Calculated properties

Task: estimate the r²SCAN+rVV10//rev-vdW-DF2 result for AlHCl2 adsorbed on Al/Cu-terminated θ-CuAl2(101) (remark: the same calculation in rev-vdW-DF2 missed its lab check).
Answer: adsorption energy ΔE_ads (exothermic negative) -1.60 eV and formation energy relative to Al(s), HCl(g) and H2(g) -3.28 eV